Calculated properties

crystal; space group; case; method; result
rhombohedral Ge₂Si₃C₃Sn₂(112̄0) slab; R3m; film thickness 5.4 Å; DFT (PBE); "mean distance to the nearest neighbour 1.993 Å; distance between the film's outermost nuclei 4.741 Å; shortest distance between two atoms 1.371 Å"
SnGeTe₃Se; -; 2D sheet; DFT (r2SCAN); "mean distance to the nearest neighbour 2.763 Å; height between the outermost atoms 3.577 Å; lattice constant a 7.800 Å; lattice constant b 13.64 Å; mean distance from Se to its 3 nearest neighbours 2.678 Å; mean distance from Te to its 3 nearest neighbours 2.873 Å"
orthorhombic PtTiSi₂(100) slab; Pmn2₁; film thickness 6.1 Å; DFT (PBE); "mean distance to the nearest neighbour 2.506 Å; distance between the film's outermost nuclei 4.315 Å; shortest distance between two atoms 2.435 Å"
monoclinic AlCl₃; C2/m; 2D sheet, layer count 1; PBE+D3(BJ); "mean distance to the nearest neighbour 2.334 Å; height between the outermost atoms 2.677 Å; lattice constant a 5.935 Å"